Compound; Space group; System; Functional; Remark; Result
step H₂* + O* → OH* + H* on the (0001) facet of Ru; -; -; r²SCAN+rVV10//rev-vdW-DF2; the same calculation in rev-vdW-DF2 missed its lab check; activation barrier with respect to the separately adsorbed reactants 1.28 eV
Ir(111) slab with a p(2×2) array of O adatoms in threefold fcc positions (¼ monolayer); -; "I atom (in HfI3; bonded to Hf, and to Ir of the surface; one of 2 alike) of reacted HfI4 (split into HfI3 (on Ir and O) and I (on Ir)), adsorption density 0.98 nm⁻²"; PBEsol ΔSCF on r²SCAN+rVV10 geometries; "not checked against measurements; other products may be lower"; I 3d5/2 BE shift (after adding the work function of the surface without adsorbates, reference: I attached to Hf in HfI₄ vapor) -1.44 eV
α-cristobalite SiO2(101) with 4.9 single silanols per nm²; -; "etch step (*CH2)(*O)2SiF + HF(g) + HF(g) → (*CH2)(*O)SiF2 + *OH + HF(g) (HF breaking the Si-O back bond, with a second HF as the proton's relay; CH2 in place of one of the site's O neighbours), 1.63 nm² cell"; RPBE//r²SCAN+rVV10; "not checked against measurements; a better way to the gas may need less"; energy required to desorb the volatile reaction product 0.26 eV
a free-standing (111) film of 5 cation layers cut from polar orthorhombic (Pca21) Hf0.5Zr0.5O2; -; polar axis c, Hf and Zr in alternate planes, 1×2 cell, with 1 × (F⁻ added on the positive face and O replaced by F on the negative face) per 91 Å² cell; LDA on r²SCAN+rVV10 geometries; "not checked against measurements; includes the effect of the field from its faces' net charge"; "slab excess energy over the bulk crystal and isolated HF and H₂O at 0 K, divided by the combined area of both faces 1.260 J/m^2; relative energy ΔE with the bulk m-phase (P21/c) and isolated HF and H₂O at 0 K as reference states 400.4 meV per cation; ΔE per added surface charge pair vs. the bare slab (HF consumed, H₂O released, ΔE < 0 is favorable) -3.737 eV"
bare RuAl(110) surface; -; "F atom (bonded to Ti, and to Al of the surface; one of 2 alike) of intact adsorbed TiF4, adsorption density 1.00 nm⁻²"; r²SCAN ΔSCF on r²SCAN+rVV10 geometries; its lab check passed, but had no case like this; F 1s core-level binding energy (CLBE, Fermi-level reference, aligned to one measured peak) 684.62 eV
H-terminated Si(110) (one H per top Si atom) with 2.4 H per nm² replaced by Br; -; lateral cell area of 1.25 nm²; RPBE//r²SCAN+rVV10; r2SCAN+rVV10 missed its lab check on level shifts; vacuum potential energy step change from the unmodified surface, relative to the deep-slab potential 0.43 eV
bare W(110) surface; -; "reaction Mo(CO)6 → Mo(CO)5* + CO* at a full inhibitor layer of trichloro(propyl)silane (bound by Si(nPr)Cl3 → SiC3H7* + 3 Cl*; 1.3 per nm²), surface cell area 1.48 nm², p = 10 Pa"; transition-state theory on rev-vdW-DF2//r²SCAN+rVV10; "not checked against measurements; an unconfirmed saddle; the inhibitors move aside, over an unknown barrier; the product can fall back, so it assumes a further step that takes 1 s; with estimated vibrations"; "log₁₀ of the net reaction rate per surface site (s⁻¹) at 150 °C, side reactions ignored 1.8; log₁₀ of the net reaction rate per surface site (s⁻¹) at 250 °C, side reactions ignored 1.5; log₁₀ of the net reaction rate per surface site (s⁻¹) at 350 °C, side reactions ignored 1.2"
one excess Zn atom in organosilicate low-k dielectric (SiCOH) with 1/4 of bridges as CH₂; -; total cell charge +2, mean over cells of the lowest-energy site; DFT (r2SCAN); the glass is a bond-switching model; "Bader effective charge of Zn, positive for electron loss 1.40 e; total spin magnetic moment 0 μB"
gaseous Nb(C5H4tBu)2Cl2; -; from the crystal with space group P212121, 4 formula units per primitive cell; rev-vdW-DF2; -; "molecular dipole moment 5.76 D; mean r(Nb–Cl) 2.438 Å; mean r(Nb–C) 2.430 Å"
the gas-phase ion-pair formation e⁻ + Ti(C5Me5)(OMe)2 → Ti(OMe)2⁺ + C5Me5⁻ + e⁻; -; -; r²SCAN-D4//ωB97X-D3(BJ); not checked against measurements; thermodynamic threshold (T = 0 K) 8.96 eV
β-Si3N4; P63/m; Zr migration by the interstitial mechanism, path: the lowest for long-range travel along one line, charge +2; DFT (r2SCAN); not checked against measurements; "migration barrier 0.75 eV; migration volume (positive if pressure raises the barrier) -0.3 Å3"
a-InGaZnO (In:Ga:Zn = 5:1:6); -; "In atom (with a share of the trapped electrons; neighbours O at 2.06, 2.25 and 2.33 Å; nearest metal In at 2.88 Å; 3.65 Å from the defect) at interstitial H (charge -1; as a hydroxyl; nearest metals Zn at 2.4 Å, Zn at 2.5 Å, In at 2.7 Å, Zn at 2.9 Å and Zn at 3.3 Å)"; r²SCAN ΔSCF; "not checked against measurements; a learned potential made the glass; it may ionize in a larger cell; metals trap two of the electrons, and in HSE06 such forms are almost never as stable as charge +1; without the cell's charged background, about 0.2 eV higher per unit of positive charge"; In 3d chemical shift in binding energy, referenced to the average of all In sites in the defect-free film -0.37 eV
PO⁺ formation from gas-phase POI (e⁻ + POI → PO⁺ + I + 2e⁻); -; -; B2GP-PLYP-D3(BJ)//ωB97X-D3(BJ); not checked against measurements; thermodynamic threshold (T = 0 K) 10.67 eV
the gas-phase dissociative ionization e⁻ + Ga(OMe)3 → Ga(OMe)2 + OCH3⁺ (rearranged) + 2 e⁻; -; -; ωB97M-V//ωB97X-D3(BJ); not checked against measurements; thermodynamic threshold (T = 0 K) 10.82 eV
lone Mo atom adsorbed on Cu(100) with both in-plane lattice constants expanded by 1.5%; -; -; transition-state theory on r²SCAN+rVV10; not checked against measurements; "hopping rate per path in the easiest direction at 25 °C 52000 s⁻¹; hopping rate per path in the easiest direction at 100 °C 1.8e+06 s⁻¹; hopping rate per path in the easiest direction at 250 °C 1.1e+08 s⁻¹; hopping rate per path in the easiest direction at 400 °C 1e+09 s⁻¹"
dissociation of Mo(NH)(CO)* into Mo(CO)* and NH* on Mo/N-terminated β-Mo₂N(001); -; -; harmonic transition-state theory on rev-vdW-DF2; this method missed its lab check on barriers; "log10 k_f(200 °C) in s⁻¹ 4.2; log10 k_f(300 °C) in s⁻¹ 5.8; log10 k_f(400 °C) in s⁻¹ 7.0; 300 °C reverse rate constant per site at unit coverages, log10(k/s⁻¹) 9.2"
extra O atom on the surface of free-standing puckered monolayer GeS; -; -; r²SCAN+rVV10 with spin–orbit coupling; "the same atoms are lower as another defect; one charge is never the lowest in HSE06 (negative U); an unsure charge correction; such values missed their lab check"; "(+2/+1) defect level above the top of the valence band -0.53 eV; (+2/+1) defect level below the bottom of the conduction band 2.49 eV; absolute (+2/+1) transition level (vacuum level = 0) -5.87 eV"
amorphous indium gallium oxide with an atomic In:Ga ratio of 1:1; -; "Ga atom (bonded to 6 O; 3.29 Å from the defect) at an O vacancy (charge 0; the missing O was bonded to 1 In and 2 Ga; nearest metals Ga at 1.6 Å, In at 1.6 Å, Ga at 2.7 Å, Ga at 3.0 Å and In at 3.2 Å)"; LAK on r²SCAN geometries; "such values missed their lab check; a learned potential made the glass"; C_Q(⁷¹Ga) -11.6 MHz
three-step RuCl₄/SiHCl₃/H₂ thermal ALD process for RuSi on Ru/Si-terminated RuSi(110) (CsCl structure); -; doses: 10 Pa for 2 s then 100 Pa for 10 s then 100 Pa for 10 s, with 5 s purges; a mean-field microkinetic model on r²SCAN+rVV10//rev-vdW-DF2 (worse than guessing on published processes); "this model missed its lab check; growth from the precursor alone may be false; some by-products' volatility is assumed; the precursor may be bound too weakly, as this method favours another spin; self-limited growth, off the film's composition"; "net Ru gain per ALD cycle at a substrate temperature of 100 °C 0.89 atoms/nm²; net Si gain per ALD cycle at a substrate temperature of 100 °C 0.00 atoms/nm²"
reaction SiC* → C* + Si* on Si-terminated TaSi2(10-12); -; -; harmonic transition-state theory on r²SCAN+rVV10//rev-vdW-DF2; "the same calculation in rev-vdW-DF2 missed its lab check on barriers; the surface itself rearranges; the saddle has no imaginary mode on a rigid slab"; 300 °C reverse rate constant per site at unit coverages, log10(k/s⁻¹) 10.1
monoclinic (P21/c) HfO2 with Sr on 6.25% of the cation sites and compensating vacancies on 3.12% of the O sites, with the dopants filling adjacent cation planes in turn, normal to the polar phase's c axis; -; stress-free, Hf30Sr2O62 cell; hybrid DFT (HSE06); not checked against measurements; calculated band gap E_g (counting any defect levels) 5.57 eV
monoclinic (P21/c) ZrO2 with Ca on 3.12% of the cation sites and compensating vacancies on 1.56% of the O sites; -; stress-free, one quasi-random Zr31CaO63 cell; hybrid DFT (HSE06); -; "mean static relative permittivity at constant strain 19.1; smallest principal component of the clamped static dielectric tensor 16.3; intermediate principal low-frequency dielectric constant at constant strain, ionic plus electronic 19.9; highest principal component of the static clamped-strain permittivity 21.2"
Al-terminated CsCl-type NiAl(100) under a thin melt-quenched SiC layer; -; layer loading 44 atoms per square nanometre, mean of 2 model structures, 131 Å² cell in plane; DFT (r2SCAN); a learned potential made the layer; "mean Al–C bond distance across the interface between added atoms and substrate 2.08 Å; mean Al–Si bond distance across the interface between added atoms and substrate 2.60 Å; mean Ni–Si bond distance across the interface between added atoms and substrate 2.56 Å"
amorphous indium gallium oxide with an atomic In:Ga ratio of 2:1; -; "O atom (bonded to 3 In and 1 Ga; 3.01 Å from the defect) at an O vacancy holding one H (charge +1; as H on metal; the missing O was bonded to 2 In and 1 Ga; nearest metals In at 2.0 Å, In at 2.1 Å, Ga at 2.8 Å, In at 3.1 Å and Ga at 3.2 Å)"; DFT (r2SCAN); "not checked against measurements; a learned potential made the glass; includes a lasting rearrangement of the glass; without the cell's charged background, about 0.2 eV higher per unit of positive charge; with the core hole its sign may differ"; "initial-state O 1s core-level shift (CLS) from the mean O binding energy in the defect-free film -0.09 eV; change in the atom's initial-state O 1s binding energy on introducing the defect -0.15 eV"
a-InGaZnO (In:Ga:Zn = 1:1:2); -; "H atom (neighbours Zn at 1.75 Å (which has 5 O); nearest O at 2.28 and 2.49 Å) with the most spin in its sphere at interstitial H (charge 0; as H on metal; nearest metals Zn at 1.7 Å, Zn at 2.3 Å, In at 2.7 Å, Ga at 2.7 Å and Zn at 3.0 Å)"; LAK on r²SCAN geometries; "a learned potential made the glass; this form is never the stable one in HSE06"; l = 0 component of the spin population in the atom's PAW augmentation sphere 0.259 electrons
an isolated pair of neutral H and Ba atoms; -; lowest electronic state found, head-on collision, by centre-of-mass energy; scalar-relativistic CCSD(T); "not checked against measurements; less sure, as one determinant describes the pair poorly"; internuclear separation at closest approach for E = 1000 eV 0.2158 Å
low-density amorphous structure of InGaZnO₄ at 5.24 grams per cubic centimetre; -; O atom (bonded to 1 In, 1 Ga and 1 Zn at 1.87 to 2.06 Å), defect-free, melt-quenched sample 5; LAK on r²SCAN geometries; "such values missed their lab check; a learned potential made the glass"; C_Q (e²qQ/h) of ¹⁷O 4.74 MHz
surface reaction IrCl(CO)₃* + AlI₂* ⟶ Ir(CO)₃* + AlClI₂* on the Al/Ir-terminated IrAl(110) slab; -; -; harmonic transition-state theory on RPBE//rev-vdW-DF2; only an estimate, as no saddle converged; "200 °C forward rate constant per site at unit coverages, log10(k/s⁻¹) 11.7; 300 °C forward rate constant per site at unit coverages, log10(k/s⁻¹) 11.9; 400 °C forward rate constant per site at unit coverages, log10(k/s⁻¹) 12.1; 300 °C reverse rate constant per site at unit coverages, log10(k/s⁻¹) -2.1"
N-decorated O vacancy near the interface of amorphous Al₂O₃ on amorphous InGaZn₄O₇; -; depth in a-Al₂O₃ = 5.2 Å, relative to interface 1; HISS; "one site in one model; the same calculation in HSE06 missed its lab check"; +1/-1 trap level above the valence band edge of amorphous InGaZn₄O₇ 2.64 eV
alpha-germanium selenide; Pnma, No. 62; Ni at an interstitial site; r²SCAN+rVV10 with HSE06 band edges; a lower state may be missing; "0–0 transition energy for electron capture starting from charge state +1 0.91 eV; lattice relaxation energy for electron capture by the +1 charge state 0.23 eV; ⟨ħω⟩ (e⁻ capture, initial q = +1) 18 meV; Huang–Rhys factor (lower bound) for electron capture in the +1 charge state 12.5; classical electron capture barrier ΔE_b (initial charge +1) 0.51 eV; spectral width of the emission at T = 300 K (e⁻ capture, initial q = +1) 0.26 eV"
Cr-doped tetragonal (P42/nmc) ZrO₂ with Cr on 18.8% of cation sites and compensating vacancies on 4.69% of O sites; -; fully relaxed Zr₂₆Cr₆O₆₁ supercell, one special quasi-random structure; hybrid DFT (HSE06); "not checked against measurements; the tetragonal cell is distorted, and is tetragonal only on average"; calculated band gap E_g (counting any defect levels) 3.57 eV
first intermediate in the aqueous cleavage of the Si-N bond of Si(OH)3-NHSiH3 (a cluster model of silicon nitride) by F⁻; -; "3 further explicit waters, etchant at 1 mol/L, associative path; at this point: adduct"; B3LYP-D4/C-PCM; -; "interatomic distance r(Si-N) for the bond to the departing group 1.737 Å; internuclear separation R(Si–F) of the new bond 1.760 Å; angle between the newly formed bond and the leaving-group bond 90 degrees"